RPBE//r²SCAN+rVV10 run on bare GaP(110), etch step NF3(g) → F (on 1 Ga) + NF2 (on 1 P) (NF3 breaking its N-F bond), 1.25 nm² cell (remark: not checked against measurements) finished: adsorption energy before reaction (negative if bound) = 0.23 eV, energy of the product relative to the separated reactants = -1.57 eV
DFT (r2SCAN) run on NbAl₃ [No. 139], D0₂₂-type, [100] shear on (010), only the resolved shear stress nonzero (remark: this method missed its lab check) finished: theoretical strength in shear τth (first local maximum of the Cauchy stress) = 26.3 GPa, ratio of ideal shear strength to shear modulus = 0.176
harmonic transition-state theory on optB88-vdW//rev-vdW-DF2 run on the reaction Mo((CH3)3CN)2(N(CH3)2)2* → Mo((CH3)3CN)2(N(CH3)2)* + N(CH3)2* on Mo(321) precovered with 5.4 Al per nm², 1.67 nm² cell (remark: the same calculation in rev-vdW-DF2 missed its lab check on clean surfaces' barriers; may be too fast, as any rise to the separated fragments isn't counted) finished: log10(kf/s⁻¹) at 200 °C = 12.6, log10(kf/s⁻¹) at 300 °C = 12.8, log10(kf/s⁻¹) at 400 °C = 12.9, log10 of the reactive uptake coefficient per gas-surface collision at T = 300 °C = 0.0
DD-r²SCAN run on monoclinic ZrO₂, substitutional vanadium on the zirconium site, net spin moment: 1 μB for charge +2, 0 μB for charge +1 (remark: the same atoms are lower as another defect; the host also self-traps holes; such values missed their lab check) finished: E_opt (vertical), hole photoionization to the valence band from charge +2 = 2.15 eV
rev-vdW-DF2 run on Cu(CH3C(O)CHC(CH2)O)(P(CH3)3) adsorbed on Al/Cu-terminated θ-CuAl2(101) (remark: some starts fell apart, so it may be short-lived) finished: total net Bader charge summed over the adsorbate atoms = -1.99 e, ΔΦ upon adsorption (1 adsorbate per 1.88 nm²) = -0.93 eV, highest adsorbate normal-mode frequency (harmonic approximation) = 3112 cm-1
rev-vdW-DF2//r²SCAN+rVV10 run on (101̄4) facet of NiCl₂, reaction Ni* + 2 Cl* + Hacnac(g) → Ni vacancy + NiCl(acnac)(g) + HCl(g) (acnac = 4-iminopent-2-en-2-olate) at a top Ni atom (originally bonded to 5 Cl), surface area of 1.44 nm² per cell (remark: r2SCAN+rVV10 missed its lab check on which materials etch; another spin state is close in energy) finished: overall reaction energy per removed atom = 2.47 eV
DFT (PBEsol) run on a (111) superlattice of perovskite BaTiO3 and BaSnO3, 2 and 2 cation planes in turn, stress-free, space group R-3m, pseudocubic axes a ≤ b ≤ c (remark: the same calculation in r2SCAN+rVV10 missed its lab check) finished: soft-mode frequency (E ∥ a) = 37 cm-1, soft TO mode frequency for E ∥ b = 37 cm-1, soft-mode frequency along the c axis = 37 cm-1, soft-mode fraction of the ionic dielectric constant along a = 0.94, proportion of the ionic dielectric response along b arising from the soft phonon = 0.94, fraction of the c-axis ionic permittivity due to the soft mode = 0.94
r²SCAN+rVV10 run on initially unpassivated silver (111) surface with nitrogen adsorbed to an areal density of 1.2 atoms/nm², surface area of 0.86 nm² per cell (remark: this method missed its lab check on level shifts) finished: work function Φ = 4.85 eV, work function change relative to the unmodified surface = 0.35 eV
DFT (r2SCAN) run on B₄C [No. 8], palladium interstitial finished: shortest Pd–B bond length, q = +2 = 1.96 Å, shortest Pd–B bond length, q = +1 = 1.96 Å, shortest Pd–B bond length, q = 0 = 2.00 Å, shortest Pd–B bond length, q = -2 = 1.96 Å
r²SCAN on HSE06 geometries run on alpha-quartz SiO₂, substitutional gallium on the silicon site next to substitutional germanium on the silicon site, charge +1, spin 1, about C1 symmetry, nucleus: Ga with 4 O at 1.73 to 1.95 Å, part of the defect, 1.95 Å from the atom with the most spin finished: CQ(⁶⁹Ga) = -52.1 MHz, integrated spin magnetization in the atom's Voronoi volume = -0.016 electrons
rev-vdW-DF2 run on a 5-layer stack of InSe in AbbA BccB CaaC AbbA BccB stacking, sites lettered from the bottom, anions in capitals (remark: not checked against measurements; sensitive to the choice of valence shells) finished: areal binding energy per interlayer interface = 15.87 meV/Å^2
r²SCAN on HSE06 geometries run on monoclinic HfO₂ [No. 14], substitutional sulfur on the oxygen site next to substitutional sulfur on the oxygen site, charge -1, spin 1/2, on the O site with 3 Hf at a mean 2.08 Å and the O site with 3 Hf at a mean 2.08 Å, about C1 symmetry, nucleus: Hf with 7 O at 2.07 to 2.29 Å, 3.09 Å from the atom with the most spin (remark: hardly checked against measurements for such a metal; the orbital term is left out, and may be large; the isotropic part lacks core polarization) finished: isotropic hyperfine coupling constant of ¹⁷⁷Hf = -19.0 MHz, dipolar ¹⁷⁷Hf hyperfine coupling constant T (A∥ = a_iso + 2T) = 4.98 MHz
DFT (r2SCAN) run on HfO₂:Se in the polar Pca21 orthorhombic phase, 1.56% anion-site substitution, stress-free Hf₃₂O₆₃Se supercell, uniform polarization switching through the Pbcm phase, oxygen passing through the cation planes (remark: not checked against measurements) finished: ferroelectric switching energy barrier = 154.0 meV per formula unit, E_reversed − E_initial (dopants fixed in place) = 0.1 meV per formula unit, Ps = ΔP/2 along the c axis = 66.4 μC cm⁻²
r²SCAN+rVV10 run on (001)-oriented polar orthorhombic Hf₀.₅Zr₀.₅O₂ (space group Pca2_1) between short-circuited (110)-oriented tungsten electrodes, 8 cation planes thick, ordered alloy, bcc W strained to fit the film, abrupt single-domain model, polarization counted from cubic fluorite, with Mo in place of all the outermost cations and 1 O added for each outermost cation at its top interface, polarized away from the top interface (remark: not checked against measurements; sensitive to spin) finished: electron barrier shift ΔΦe at the upper interface (nonstoichiometric minus stoichiometric) = 0.65 eV
r²SCAN on PBEsol geometries run on Al₃Sc [No. 221], random substitution of aluminum by chlorine, 2.9 defects per 100 lattice sites, i.e. 4% of the Al sublattice finished: approximate Sc share of the projected DOS at the Fermi level = 67 %, approximate Al share of the projected DOS at the Fermi level = 30 %, approximate Cl share of the projected DOS at the Fermi level = 3 %
r²SCAN+rVV10 run on hydroxylated (0001)-oriented α-Al₂O₃ slab with 5.1 singly coordinated and 5.1 bridging OH groups per nm², surface O atom (bonded to 2 H and Al; donating an H bond to O; 0.2 Å below the adsorbate-free surface's top heavy atom) beside intact adsorbed HfCl4, at a coverage of 0.73/nm² (remark: a bond of the surface opens) finished: shortest O–H bond = 0.96 Å, longest O–H bond length = 1.03 Å, interatomic distance between bonded O and Al atoms = 1.85 Å, H-to-acceptor separation in the H bond donated to oxygen = 1.58 Å
RPBE//r²SCAN+rVV10 run on InAs(001)-β2(2×4), clean, reaction Zn(C2H5)2(g) → ZnC2H5* + C2H5* (dissociative adsorption; ZnC2H5 goes to the As atom and C2H5 to the In atom) at a threefold atom at the trench's edge and the dimer atom that it bears (bare In and bare As), A = 2.96 nm² per surface cell (remark: r2SCAN+rVV10 missed its lab check on barriers) finished: activation energy from the adsorbed state = 0.18 eV, TS energy vs. separated reactants = 0.52 eV, reverse activation energy = 0.90 eV, Ea,overall (largest energy increase from any state to a later one) = 0.52 eV
DFT (r2SCAN) run on Ge on Ta's site in amorphous Ta50Si20N30, mean over sites (remark: not checked against measurements; a learned potential made the glass; some hops differ from the host atom's; sites were chosen for an easy hop of the host's atom) finished: impurity–vacancy binding energy with a neighboring V_Ta (positive values mean attraction) = 0.33 eV
optB86b-vdW run on bilayer of α-In2Se3-type Al2Se3 (fourfold side up) on α-In2Se3-type Al2Se3 (fourfold side down) in AbBcA BcAaB stacking, bottom-up stacking notation, uppercase anions (remark: not checked against measurements) finished: VB edge position relative to E_vac on the upper side = -4.812 eV, conduction band minimum relative to the top vacuum level = -3.227 eV
r²SCAN-D4/SMD//B3LYP-D4 with no outer waters run on aqueous conversion of [Hg(CH2N5)(OH)(H2O)] (T-shaped, singlet, ligand bound by 1 ring N) to [Hg(CH2N5)(OH)] (linear, singlet, ligand bound by 1 ring N), balanced by liquid water; ligand, in any protonation state: 5-aminotetrazolate (remark: not checked against measurements) finished: standard free energy change ΔG° at 25 °C = -2.6 kJ/mol
RPBE at r²SCAN's lattice run on GaAs, substitutional silicon on the gallium site next to an arsenic vacancy defect, charge 0, Cs symmetry, local vibrational mode: the 2nd highest of 3 finished: vibrational wavenumber in the harmonic approximation using a cell with 64 sites and a single k point = 323 cm-1
DFT (r2SCAN) run on amorphous In-Ga-Zn oxide (In:Ga:Zn = 2:1:1), In atom (bonded to 5 O; to 6 O without the defect; 2.69 Å from the defect) at an O vacancy (charge +2; the missing O was bonded to 1 In, 2 Ga and 1 Zn; nearest metals Ga at 2.1 Å, Ga at 2.3 Å, In at 2.7 Å, Ga at 3.0 Å and Zn at 3.0 Å) (remark: such values missed their lab check, which had only other elements; a learned potential made the glass; includes a lasting rearrangement of the glass) finished: C_Q(¹¹⁵In) = 266 MHz, quadrupolar asymmetry = 0.51
r²SCAN+rVV10 run on slab model of the monoclinic ZrO₂ (001) surface (P21/c, free-standing, 6 cation layers), 2×1 supercell, non-passivated, 2 Sm_Zr and 1 V_O in each 54 Å² cell, dopants placed in the outermost cation layer (remark: not checked against measurements) finished: mean bond-vector displacement upon doping in cation plane 1 from the face nearest the dopants = 0.69 Å, mean bond-vector displacement upon doping in cation plane 2 from the face nearest the dopants = 0.30 Å, mean bond-vector displacement upon doping in cation plane 3 from the face nearest the dopants = 0.13 Å, mean bond-vector displacement upon doping in cation plane 4 from the face nearest the dopants = 0.07 Å, mean bond-vector displacement upon doping in cation plane 5 from the face nearest the dopants = 0.04 Å, mean bond-vector displacement upon doping in cation plane 6 from the face nearest the dopants = 0.04 Å
LAK on r²SCAN geometries run on amorphous In-Ga-Zn-O (In:Ga:Zn = 2:3:1), In atom (bonded to 5 O; 3.58 Å from the defect) at an O vacancy holding one H (charge -1; as H on metal; the missing O was bonded to 2 In, 1 Ga and 1 Zn; nearest metals In at 2.1 Å, Zn at 2.1 Å, Ga at 2.3 Å, In at 2.9 Å and Ga at 3.4 Å) (remark: such values missed their lab check, which had only other elements; a learned potential made the glass; it may ionize in a larger cell; metals trap two of the electrons, and in HSE06 such forms are almost never as stable as charge +1) finished: C_Q(¹¹⁵In) = -194 MHz